Computed values

[MACE-MPA-0 (machine-learned potential)] ordered Sn0.25Si0.75O2 (Immm), neutral tin-on-silicon antisite (4-fold site), 36-atom cell, from the pure elements: E_f = 3.70 eV